Computed values

At the LDA level, polar orthorhombic (Pca21) ZrO2 with Gd on 6.25% of the cation sites and compensating vacancies on 1.56% of the O sites (clamped to the polar phase's (001) plane at +1% biaxial strain, in its own lowest orientation, one quasi-random Zr30Gd2O63 cell) (remark: not checked against measurements) shows an energy relative to the polar Pca21 film of -4.9 meV per formula unit.
At the PBEsol level, polar orthorhombic (Pca21) HfO2 with Ti on 6.25% of the cation sites (clamped to the polar phase's (111) plane at +2% biaxial strain, in its own lowest orientation, one quasi-random Hf30Ti2O64 cell) (remark: not checked against measurements) shows an energy relative to the polar Pca21 film of 0.0 meV per formula unit.
According to LDA, gallium-doped tetragonal Hf0.5Zr0.5O2 (space group P42/nmc) with Ga on 6.25% of its cation sites and compensating vacancies on 1.56% of its O sites (clamped to the polar phase's (001) plane at -1% biaxial strain, in its own lowest orientation, one quasi-random Hf15Zr15Ga2O63 cell) (remark: the same calculation in r2SCAN+rVV10 missed its lab check) has an energy relative to the polar Pca21 film of 0.5 meV per formula unit.
According to HSE06 on r2SCAN+rVV10 geometries, the polar Pca2₁ phase of Hf0.5Zr0.5O2 with 6.25 cat.% Ce (clamped to the polar phase's (111) plane at +1% biaxial strain, in its own lowest orientation, one quasi-random Hf15Zr15Ce2O64 cell) (remark: not checked against measurements) has an energy relative to the polar Pca21 film of 0.0 meV per formula unit.
According to r²SCAN, aluminum-doped tetragonal HfO2 (space group P42/nmc) with Al on 6.25% of its cation sites and compensating vacancies on 1.56% of its O sites (clamped to the polar phase's (111) plane at +1% biaxial strain, in its own lowest orientation, one quasi-random Hf30Al2O63 cell) (remark: the same calculation in r2SCAN+rVV10 missed its lab check; the tetragonal cell is distorted, and is tetragonal only on average) has an energy relative to the polar Pca21 film of 25.2 meV per formula unit.
According to PBEsol, monoclinic (P21/c) ZrO2 with Ca on 3.12% of the cation sites and compensating vacancies on 1.56% of the O sites (clamped to the polar phase's (111) plane at +1% biaxial strain, in its own lowest orientation, one quasi-random Zr31CaO63 cell) (remark: not checked against measurements) has an energy relative to the polar Pca21 film of 18.4 meV per formula unit.
At the HSE06 on r2SCAN+rVV10 geometries level, monoclinic (P21/c) HfO2 with Mg on 3.12% of the cation sites and compensating vacancies on 1.56% of the O sites (clamped to the polar phase's (111) plane at +3% biaxial strain, in its own lowest orientation, one quasi-random Hf31MgO63 cell) (remark: not checked against measurements) shows an energy relative to the polar Pca21 film of -42.7 meV per formula unit.
At the HSE06 on r2SCAN+rVV10 geometries level, the noncentrosymmetric orthorhombic Pca2₁ polymorph of Hf0.5Zr0.5O2 (clamped to the polar phase's (111) plane at +2% biaxial strain, in its own lowest orientation, one quasi-random Hf16Zr16O64 cell) (remark: not checked against measurements) shows an energy relative to the polar Pca21 film of 0.0 meV per formula unit.
At the LDA level, antipolar orthorhombic (Pbca) HfO2 (clamped to the polar phase's (011) plane at -1% biaxial strain, in its own lowest orientation) (remark: not checked against measurements) shows an energy relative to the polar Pca21 film of -20.6 meV per formula unit.
At the LDA level, scandium-doped tetragonal ZrO2 (space group P42/nmc) with Sc on 6.25% of its cation sites and compensating vacancies on 1.56% of its O sites (clamped to the polar phase's (111) plane at -1% biaxial strain, in its own lowest orientation, one quasi-random Zr30Sc2O63 cell) (remark: the same calculation in r2SCAN+rVV10 missed its lab check) shows an energy relative to the polar Pca21 film of -14.7 meV per formula unit.
At the PBEsol level, tetragonal (P42/nmc) Hf0.5Zr0.5O2 with Y on 6.25% of the cation sites and compensating vacancies on 1.56% of the O sites (clamped to the polar phase's (111) plane at -2% biaxial strain, in its own lowest orientation, one quasi-random Hf15Zr15Y2O63 cell) (remark: the same calculation in r2SCAN+rVV10 missed its lab check; the tetragonal cell is distorted, and is tetragonal only on average) shows an energy relative to the polar Pca21 film of -2.6 meV per formula unit.
According to r²SCAN, aluminum-doped tetragonal ZrO2 (space group P42/nmc) with Al on 6.25% of its cation sites and compensating vacancies on 1.56% of its O sites (clamped to the polar phase's (001) plane at -3% biaxial strain, in its own lowest orientation, one quasi-random Zr30Al2O63 cell) (remark: the same calculation in r2SCAN+rVV10 missed its lab check) has an energy relative to the polar Pca21 film of -34.7 meV per formula unit.
At the LDA level, Ge-doped tetragonal ZrO2 (P42/nmc) with 6.25% of the cation sites substituted (clamped to the polar phase's (001) plane at -1% biaxial strain, in its own lowest orientation, one quasi-random Zr30Ge2O64 cell) (remark: the same calculation in r2SCAN+rVV10 missed its lab check) shows an energy relative to the polar Pca21 film of -28.0 meV per formula unit.
At the r²SCAN level, the polar Pca2₁ phase of HfO2 with 3.12 cat.% Ca and compensating vacancies on 1.56% of O sites (clamped to the polar phase's (001) plane at -3% biaxial strain, in its own lowest orientation, one quasi-random Hf31CaO63 cell) (remark: not checked against measurements) shows an energy relative to the polar Pca21 film of -62.0 meV per formula unit.
At the r²SCAN level, tetragonal (P42/nmc) Hf0.5Zr0.5O2 with Ti on 6.25% of the cation sites (clamped to the polar phase's (111) plane at +1% biaxial strain, in its own lowest orientation, one quasi-random Hf15Zr15Ti2O64 cell) (remark: the same calculation in r2SCAN+rVV10 missed its lab check; the tetragonal cell has distorted in this method) shows an energy relative to the polar Pca21 film of 31.7 meV per formula unit.
At the LDA level, the polar Pca2₁ phase of ZrO2 with 3.12 cat.% Mg and compensating vacancies on 1.56% of O sites (clamped to the polar phase's (111) plane at 0% biaxial strain, in its own lowest orientation, one quasi-random Zr31MgO63 cell) (remark: not checked against measurements) shows an energy relative to the polar Pca21 film of 0.0 meV per formula unit.
According to r²SCAN, the polar Pca2₁ phase of ZrO2 with 6.25 cat.% Y and compensating vacancies on 1.56% of O sites (clamped to the polar phase's (111) plane at -3% biaxial strain, in its own lowest orientation, one quasi-random Zr30Y2O63 cell) (remark: not checked against measurements) has an energy relative to the polar Pca21 film of -1.3 meV per formula unit.
According to PBEsol, t-ZrO2 (P42/nmc) (clamped to the polar phase's (001) plane at 0% biaxial strain, in its own lowest orientation) (remark: the same calculation in r2SCAN+rVV10 missed its lab check) has an energy relative to the polar Pca21 film of 32.9 meV per formula unit.
At the r²SCAN level, the polar Pca2₁ phase of Hf0.5Zr0.5O2 with 6.25 cat.% Sc and compensating vacancies on 1.56% of O sites (clamped to the polar phase's (111) plane at +1% biaxial strain, in its own lowest orientation, one quasi-random Hf15Zr15Sc2O63 cell) (remark: not checked against measurements) shows an energy relative to the polar Pca21 film of 0.0 meV per formula unit.
According to HSE06 on r2SCAN+rVV10 geometries, the polar Pca2₁ phase of ZrO2 with 3.12 cat.% Ba and compensating vacancies on 1.56% of O sites (clamped to the polar phase's (001) plane at -1% biaxial strain, in its own lowest orientation, one quasi-random Zr31BaO63 cell) (remark: not checked against measurements) has an energy relative to the polar Pca21 film of 0.0 meV per formula unit.
According to LDA, polar orthorhombic (Pca21) Hf0.5Zr0.5O2 with Ca on 3.12% of the cation sites and compensating vacancies on 1.56% of the O sites (clamped to the polar phase's (111) plane at +3% biaxial strain, in its own lowest orientation, one quasi-random Zr16Hf15CaO63 cell) (remark: not checked against measurements) has an energy relative to the polar Pca21 film of 0.0 meV per formula unit.
According to r2SCAN+rVV10, Ti-doped monoclinic ZrO2 (P21/c) with 6.25% of cation sites substituted (clamped to the polar phase's (111) plane at +3% biaxial strain, in its own lowest orientation, one quasi-random Zr30Ti2O64 cell) (remark: not checked against measurements; the polar phase is strongly distorted) has an energy relative to the polar Pca21 film of -35.9 meV per formula unit.
At the HSE06 on r2SCAN+rVV10 geometries level, the polar Pca2₁ phase of Hf0.5Zr0.5O2 with 6.25 cat.% Gd and compensating vacancies on 1.56% of O sites (clamped to the polar phase's (001) plane at -1% biaxial strain, in its own lowest orientation, one quasi-random Hf15Zr15Gd2O63 cell) (remark: not checked against measurements) shows an energy relative to the polar Pca21 film of 0.0 meV per formula unit.
At the HSE06 on r2SCAN+rVV10 geometries level, germanium-doped Hf0.5Zr0.5O2, antipolar orthorhombic phase (Pbca), dopant concentration 6.25% of cation sites (clamped to the polar phase's (111) plane at +2% biaxial strain, in its own lowest orientation, one quasi-random Hf15Zr15Ge2O64 cell) (remark: not checked against measurements) shows an energy relative to the polar Pca21 film of 49.4 meV per formula unit.